Crystal & Space group & Theory & Remark & Net magnetic moment [μB/atom] \\
\hline
orthorhombic Er-Rh-Zn compound ErRhZn & Pnma, #62 & DFT (PBE) & 4f moments left out & 0.00 \\
monoclinic La$_{2}$NiPdO$_{6}$ (lanthanum nickel palladium oxide) & P2$_{1}$/c, #14 & r2SCAN meta-GGA & - & 0.00 \\
tetragonal Y-Pt-Hg-Pb compound Y$_{5}$Pt$_{3}$Hg$_{2}$Pb$_{5}$ & I$\bar{4}$m2, #119 & r2SCAN meta-GGA & - & 0.00 \\
cubic MnPtF$_{6}$ (manganese platinum fluoride) & Fm$\bar{3}$m, #225 & r2SCAN meta-GGA & - & 0.00 \\
cubic La-Lu-Al compound LaLuAl$_{4}$ & F$\bar{4}$3m, #216 & r2SCAN meta-GGA & - & 0.00 \\
hexagonal Cs$_{2}$Mo$_{3}$As$_{3}$ (cesium molybdenum arsenide) & P$\bar{6}$m2, #187 & r²SCAN+rVV10 & - & 0.00 \\
trigonal ordered Cs$_{0.5}$Na$_{0.5}$TlBeF$_{4}$ & P$\bar{3}$m1, #164 & HSE06 hybrid DFT & - & 0.00 \\
orthorhombic LiPtCrO$_{4}$ (lithium platinum chromium oxide) & Imma, #74 & DFT (PBEsol) & - & 0.00 \\
trigonal strontium bromide iodide (SrIBr) & P3m1, #156 & r²SCAN+rVV10 & - & 0.00 \\
tetragonal BaSrTcO$_{4}$ (barium strontium technetium oxide) & P4/nmm, #129 & r²SCAN+rVV10 & - & 0.00 \\
trigonal RaSr$_{2}$I$_{6}$ (radium strontium iodide) & P$\bar{3}$1m, #162 & r²SCAN+rVV10 & - & 0.00 \\
monoclinic BaFeF$_{5}$ (barium iron fluoride) & P2$_{1}$, #4 & r2SCAN meta-GGA & - & 0.00 \\
orthorhombic FeAlO$_{4}$H$_{2}$ & Fdd2, #43 & r²SCAN+rVV10 & - & 0.00 \\
cubic magnesium peroxide (MgO$_{2}$) & Pa$\bar{3}$, #205 & r2SCAN meta-GGA & - & 0.00 \\
orthorhombic BaSi$_{2}$O$_{2}$N$_{2}$ & Cmc2$_{1}$, #36 & r2SCAN meta-GGA & - & 0.00 \\
Co3F4 & Fd-3m & r²SCAN+U & the magnetic order is undecided & 1.04 \\